DFT results

Au_6/α-cristobalite SiO<sub>2</sub>(101) with 4.9 single Si–OH groups per nm², unreacted with the surface
functional: rev-vdW-DF2
remark: the same calculation in r2SCAN+rVV10 missed its lab check; the flat form isn't level
energy of the heaped or upright form less the flat-lying form: -0.42 eV

Nb ad-cluster of 6 atoms on W(110), unreacted with the surface
functional: RPBE
remark: the same calculation in r2SCAN+rVV10 missed its lab check
energy of the heaped or upright form less the flat-lying form: 1.53 eV

Co ad-cluster of 4 atoms on Ru(0001), unreacted with the surface
functional: r2SCAN+rVV10
remark: this method missed its lab check; the program warned about an electronic state
energy of the heaped or upright form less the flat-lying form: 1.24 eV

Au2 cluster adsorbed on monolayer MoS<sub>2</sub>, unreacted with the surface
functional: DFT-PBEsol
remark: the same calculation in r2SCAN+rVV10 missed its lab check
energy of the heaped or upright form less the flat-lying form: -0.37 eV

Cu_4/α-Al<sub>2</sub>O<sub>3</sub>(0001) (fluorinated surface, 15.3 bridging F nm⁻²), unreacted with the surface
functional: HSE06+D3(BJ)//r2SCAN+rVV10
remark: the same calculation in r2SCAN+rVV10 missed its lab check
energy of the heaped or upright form less the flat-lying form: -0.02 eV

a 4-atom Ag cluster on bare TiN(100), unreacted with the surface
functional: DFT-PBEsol
remark: the same calculation in r2SCAN+rVV10 missed its lab check; a larger cell may hold a lower, longer shape
energy of the heaped or upright form less the flat-lying form: 0.57 eV

adsorbed Sb cluster of size n = 4 on Si(111) whose top Si atoms each carry one H, unreacted with the surface
functional: rev-vdW-DF2
remark: the same calculation in r2SCAN+rVV10 missed its lab check; the flat form isn't level
energy of the heaped or upright form less the flat-lying form: -1.74 eV

Ni_4 on 2D hexagonal BN (monolayer), unreacted with the surface
functional: r2SCAN+rVV10
remark: this method missed its lab check
energy of the heaped or upright form less the flat-lying form: -1.07 eV

6-atom aluminum cluster supported on monolayer PtSe<sub>2</sub> in the 1T phase, unreacted with the surface
functional: HSE06+D3(BJ)//r2SCAN+rVV10
remark: the same calculation in r2SCAN+rVV10 missed its lab check; a larger cell may hold a lower, longer shape; rests on an intact structure that is metastable against reacting with the surface
energy of the heaped or upright form less the flat-lying form: 0.36 eV

a 5-atom Rh cluster on bare θ-TaN(0001), ending in Ta, unreacted with the surface
functional: RPBE
remark: the same calculation in r2SCAN+rVV10 missed its lab check; a larger cell may hold a lower, longer shape
energy of the heaped or upright form less the flat-lying form: 3.70 eV

a 6-atom Au cluster on Cu(100), unreacted with the surface
functional: DFT-PBEsol
remark: the same calculation in r2SCAN+rVV10 missed its lab check; a larger cell may hold a lower, longer shape
energy of the heaped or upright form less the flat-lying form: 0.78 eV

4-atom Ni nanocluster on adsorbate-free beta-Si<sub>3</sub>N<sub>4</sub>(0001), unreacted with the surface
functional: r2SCAN+rVV10
remark: this method missed its lab check; an atom lies within the surface; the surface is metastable, as it has a lower form
energy of the heaped or upright form less the flat-lying form: 0.93 eV